First-principles data

## LuAlCO in P6<sub>3</sub>mc
vdW-DF2 results
ΔH<sub>f</sub>: -1.95 eV/atom

## Pt2Zn2Ge in P-3m1
BLYP results
remark: doubtful: it relaxed to a cell whose proportions differ from the given one's by over 8%
N(E) within ~0.2 eV of E<sub>F</sub>: 0.311 states/eV per atom

## Pt<sub>2</sub>Pd<sub>3</sub> in I4/mmm, +1.5% biaxial strain in the (110) plane
HSE06 results
lowest optical-branch frequency at the BZ center (negative for an imaginary mode): 57.14 cm⁻¹

## cubic tin gold nitride (Sn3AuN) in Pm-3m, no. 221
optB86b-vdW results
volume per atom: 21.0 Å³ per atom